- TiVRe10N6 (P-6m2): r²SCAN mass density 16.77 g cm⁻³, energy above the convex hull of competing phases 23 meV atom⁻¹, cohesive energy (E<sub>coh</sub>) 6.74 eV atom⁻¹, Fermi-level density of states 0.30 per eV per atom
- CaPb2CdTe2O12 (P-3): r2SCAN+rVV10 mass density 6.93 g cm⁻³, energy above the convex hull of competing phases 8 meV atom⁻¹, cohesive energy (E<sub>coh</sub>) 4.15 eV atom⁻¹
- TiWC<sub>2</sub> (R-3m): r²SCAN mass density 10.48 g cm⁻³, cohesive energy (E<sub>coh</sub>) 7.53 eV atom⁻¹, Fermi-level density of states 0.189 per eV per atom
- SrHf<sub>20</sub>Se<sub>12</sub> (P2/m): r²SCAN mass density 10.54 g cm⁻³, energy above the convex hull of competing phases 45 meV atom⁻¹, cohesive energy (E<sub>coh</sub>) 5.85 eV atom⁻¹, Fermi-level density of states 0.23 per eV per atom
- HfV(PO4)3 (R-3): r²SCAN mass density 3.67 g cm⁻³, energy above the convex hull of competing phases 32 meV atom⁻¹, cohesive energy (E<sub>coh</sub>) 5.92 eV atom⁻¹
- Cs<sub>8</sub>BaTi<sub>2</sub>O<sub>9</sub> (P-1): r²SCAN mass density 4.72 g cm⁻³, energy above the convex hull of competing phases 46 meV atom⁻¹, cohesive energy (E<sub>coh</sub>) 4.35 eV atom⁻¹
- Cs<sub>4</sub>NiPtAs<sub>4</sub> (Amm2): r²SCAN mass density 5.39 g cm⁻³, energy above the convex hull of competing phases -2 meV atom⁻¹, cohesive energy (E<sub>coh</sub>) 3.05 eV atom⁻¹
- La<sub>7</sub>Sb<sub>6</sub> (R3), NSP calculation: r²SCAN mass density 6.19 g cm⁻³, cohesive energy (E<sub>coh</sub>) 4.60 eV atom⁻¹, Fermi-level density of states 0.857 per eV per atom
- Hf2CO (Fd-3m): r²SCAN mass density 13.16 g cm⁻³, energy above the convex hull of competing phases 111 meV atom⁻¹, Fermi-level density of states 0.22 per eV per atom
- GeSi<sub>2</sub>O<sub>6</sub> (C2/c): r2SCAN+rVV10 mass density 3.09 g cm⁻³, energy above the convex hull of competing phases 63 meV atom⁻¹, cohesive energy (E<sub>coh</sub>) 6.03 eV atom⁻¹
- NaSr<sub>2</sub>SbO<sub>4</sub> (Pmn2<sub>1</sub>): r²SCAN mass density 4.85 g cm⁻³, energy above the convex hull of competing phases 75 meV atom⁻¹, cohesive energy (E<sub>coh</sub>) 4.65 eV atom⁻¹
- ZnCd<sub>3</sub>Ti<sub>11</sub>Mg<sub>6</sub>CsB<sub>30</sub> (P3m1): r²SCAN mass density 4.61 g cm⁻³, energy above the convex hull of competing phases 56 meV atom⁻¹, cohesive energy (E<sub>coh</sub>) 5.57 eV atom⁻¹, Fermi-level density of states 0.17 per eV per atom
- Ba<sub>3</sub>Mo<sub>2</sub>O<sub>9</sub> (R-3c): r2SCAN+U mass density 6.01 g cm⁻³, energy above the convex hull of competing phases 7 meV atom⁻¹
- Ta<sub>6</sub>Au<sub>7</sub>C<sub>4</sub> (R3m): r²SCAN mass density 16.56 g cm⁻³, energy above the convex hull of competing phases 3 meV atom⁻¹, cohesive energy (E<sub>coh</sub>) 6.42 eV atom⁻¹, Fermi-level density of states 0.36 per eV per atom
- BaZrPb (I4/mmm), no spin: r2SCAN+rVV10 mass density 7.23 g cm⁻³, cohesive energy (E<sub>coh</sub>) 4.17 eV atom⁻¹, Fermi-level density of states 0.859 per eV per atom
- Mg2CdZn2Se5 (Imm2): r2SCAN+rVV10 mass density 4.57 g cm⁻³, energy above the convex hull of competing phases 21 meV atom⁻¹, cohesive energy (E<sub>coh</sub>) 3.23 eV atom⁻¹